{"compound": "cubic InB3N4", "space_group": "#215", "method": "DFT (PBEsol)", "average lattice thermal conductivity at room temperature [W/mK]": 15.93, "directionally averaged lattice thermal conductivity at room temperature without isotope scattering [W/mK]": 16.08, "average high-frequency dielectric constant": 5.660, "long-wavelength refractive index n_∞ averaged over polarisation directions": 2.379, "Δn (n_e − n_o)": 0.000}
{"compound": "rhombohedral NiPtSi4", "space_group": "#166", "method": "HSE06 hybrid DFT", "remark": "doubtful: it includes the strain energy of another functional's geometry", "ΔE_f [eV atom⁻¹]": -0.4}
{"compound": "cubic barium stannate", "space_group": "#221", "method": "HSE06 hybrid DFT", "a-axis length [Å]": 4.125, "D_calc [g cm⁻³]": 7.194, "mean nearest-neighbor separation [Å]": 2.233, "expt.": "a = 4.117 Å (cubic), density 7.24 g/cm³"}
{"compound": "Fe5Ge", "space_group": "P-3m1", "method": "HSE06 hybrid DFT", "net magnetic moment μ [μ_B/atom]": 2.4}
{"compound": "cubic MnTiBa2O6", "space_group": "#225", "method": "r2SCAN meta-GGA", "remark": "not the ground state; without LO-TO splitting", "highest optical phonon frequency at Γ [1/cm]": 712}
{"compound": "Nb2Cr3Mo", "space_group": "R-3m", "system": "-1% biaxial strain in the (0001) plane", "method": "DFT (PBEsol)", "remark": "without LO-TO splitting", "highest optical phonon frequency at Γ [1/cm]": 406}
{"compound": "tetragonal PdMg2", "space_group": "#139", "method": "HSE06 hybrid DFT", "remark": "without LO-TO splitting", "highest optical phonon frequency at Γ [1/cm]": 299}
{"compound": "rhombohedral ScAuS2", "space_group": "#166", "system": "on the lattice of AuAlS2", "method": "DD-r²SCANH", "calculated bandgap energy [eV]": 1.6}
{"compound": "hexagonal TlNaS2", "space_group": "#187", "system": "on the lattice of NaTlSe2", "method": "r2SCAN meta-GGA", "remark": "doubtful", "calculated bandgap energy [eV]": 0.8}
{"compound": "rhombohedral EuOCl (europium oxychloride)", "space_group": "#166", "method": "LDA (VWN)", "N(E) within ~0.2 eV of E_F [states/eV per atom]": 2.011, "spin polarization P close to the Fermi level [%]": 100, "largest atomic spin magnetic moment [μB]": 6.105}
{"compound": "trigonal MgSr2BaSi2O8", "space_group": "#164", "method": "DFT (PBEsol)", "ΔE_f [eV atom⁻¹]": -3.1}
{"compound": "trigonal TaHf2Se4Te2", "space_group": "#156", "system": "-1% uniaxial strain along [1-100]", "method": "HSE06+D3(BJ)", "calculated bandgap energy [eV]": 0.0}